DFT results

- orthorhombic BaNpO3 (space group Pnma): r2SCAN+U O 2p electron count per atom (filled states) 4.9, VBM-referenced center of mass of the occupied O 2p partial DOS -2.98 eV
- Y3Au7Ga4 (space group C2/m): r2SCAN meta-GGA ρλ along the worst axis 31.3 ×10⁻¹⁶ Ω m²
- cubic Cs6VCl8 (space group Fm-3m): r2SCAN+U+rVV10 CBM effective mass 0.60 m₀
- monoclinic MnFe2SnC (space group C2/m): r2SCAN meta-GGA B0 130 GPa